First-principles data

Cl on O's site next to Nb on Zr's site in monoclinic ZrO2 in P21/c (charge +1, spin 1/2, on the O site with 3 Zr at a mean 2.09 Å, about C1 symmetry, nucleus: Zr with 7 O at 2.05 to 2.26 Å, 3.48 Å from the atom with the most spin) was studied in HSE06 (remark: not checked against measurements), where its quadrupolar coupling constant of ⁹¹Zr equals -22.3 MHz and its asymmetry parameter of the electric-field-gradient (EFG) tensor equals 0.47.